compound, system, method, result
the first transition state in the aqueous cleavage of the Si-H bond of Si(SiH3)(OH)2-H (a cluster model of silicon) by water (helped by H3PO4), "3 further explicit waters, etchant at 1 mol/L, associative path; at this point: Si-O forms and H transfer", B3LYP-D4/C-PCM, d(Si–H) for the bond to the leaving group 1.486 Å; imag. freq. (abs. value) 283 cm^-1; length of the forming Si–O bond 1.997 Å; angle θ between the incipient bond and the bond to the leaving group (LG) 85 °
the transition state of the gas-phase protolysis SiH(N(CH3)2)3 + HCOOH → Si(N(CH3)2)3(OCHO) + H2, singlet path, ωB97X-D3(BJ), r_Si–H (breaking bond) 1.64 Å; Mayer bond order of the breaking Si–H bond 0.54; r_H–O (breaking bond) 1.10 Å; Mayer bond order of the breaking H–O bond 0.62; length of the forming Si–O bond 1.98 Å; Mayer bond order of the developing silicon–oxygen bond 0.59
transition state for the gas-phase protolysis reaction SiH₃N(CH₃)₂ + HBr → SiH₂BrN(CH₃)₂ + H₂, singlet path, ωB97X-D3(BJ), r_Si–H (breaking bond) 1.76 Å; Mayer bond order of the breaking Si–H bond 0.35; r_H–Br (breaking bond) 1.94 Å; Mayer bond order of the breaking H–Br bond 0.23; length of the forming Si–Br bond 2.74 Å; Mayer bond order of the developing silicon–bromine bond 0.52
first intermediate in the aqueous cleavage of the Si-H bond of Si(SiH3)F2-H (a cluster model of silicon) by acid hydrolysis with H3O⁺, "3 further explicit waters, etchant at 1 mol/L, associative path; at this point: adduct", B3LYP-D4/C-PCM, d(Si–H) for the bond to the leaving group 1.472 Å; Si–O bond distance (new bond) 2.193 Å; angle of the new bond relative to the bond to the leaving group 80 °
first intermediate in the aqueous cleavage of the Si-H bond of SiH(SiH3)F-H (a cluster model of silicon) by OH⁻, "3 further explicit waters, etchant at 1 mol/L, associative path; at this point: adduct", B3LYP-D4/C-PCM, d(Si–H) for the bond to the leaving group 1.486 Å; Si–O bond distance (new bond) 1.808 Å; angle of the new bond relative to the bond to the leaving group 89 °
first intermediate in the aqueous cleavage of the Si-H bond of SiF3-H by HF2⁻ with NH4⁺, "3 further explicit waters, etchant at 1 mol/L, its parts already together, associative path; at this point: adduct", B3LYP-D4/C-PCM, d(Si–H) for the bond to the leaving group 1.472 Å; Si–O bond distance (new bond) 1.723 Å; angle of the new bond relative to the bond to the leaving group 126 °